DFT results

Compound & Space group & Method & Formation energy [eV per atom] \\
\hline
orthorhombic NiPdFe2B2 & Fmm2, no. 42 & DFT (PBE) & -0.12 \\
CuSbF4 & Cmmm & PET-MAD-S 1.6 (machine-learned potential) & -1.84 \\
tetragonal FeYSi & P4/nmm, no. 129 & DFT (PBEsol) & -0.72 \\
orthorhombic ordered W0.5Mo0.5 & Cmmm, no. 65 & DFT (PBE) & 0.00 \\